Calculated properties

According to PET-OMAD-S (machine-learned potential), tetragonal In1 Pb4 Pd1 Y2 (#123) has a volume of 24.7 Å³/atom.